Simulation summary

[HSE06] monoclinic AgCuFr2S3O [Cm, No. 8] (remark: doubtful: the cell and its end members may not have kept one structure): energy of mixing from Fr2CuAgO4 and Fr2CuAgS4 in the Amm2 structure = 28.39 meV/atom